Simulation summary

crystal & symmetry & functional & theoretical bandgap energy [eV] \\
\hline
Cu2HgIn2Se3S2 & Cm, #8 & HSE06 & 0.70 \\